Pt3W (No. 59) by r2SCAN meta-GGA => average volume per atom 15.2 Å³/atom
Ag2CdGeSe2Te2 (No. 5) by r²SCAN+rVV10 => average volume per atom 28.6 Å³/atom
Ti2Sb3S4 (P21/m) by r²SCAN+D4 => average volume per atom 23.4 Å³/atom
Pt6B (C2/c) by r2SCAN meta-GGA => average volume per atom 14.4 Å³/atom